First-principles data

GeAs4Se8 (No. 216) | r2SCAN+rVV10 | volume per atom 25 Å^3/atom
Ta2NiOs3Rh2 (P-4m2), (112) surface, no spin | DFT (r2SCAN) | WF 5.0 eV
Th2O2S (No. 164), (0001)-oriented surface | DFT (r2SCAN) | surface energy per unit area 1.0 J/m2
Ag8MnGa7O8S8 (No. 1) | r2SCANh | volume per atom 19 Å^3/atom